First-principles data

K2LiTlSb2 (space group #72) by r2SCAN+rVV10 => plasma frequency 0.47 eV, Fermi-surface rms average of vF 1.91 ×10⁵ m/s, product of resistivity and mean free path 466 ×10⁻¹⁶ Ω m², smallest principal plasma frequency 0.21 eV, maximum Drude plasma frequency 0.60 eV, electrical resistivity times electron mean free path (ρ·λ) for transport along the best axis 309 ×10⁻¹⁶ Ω m²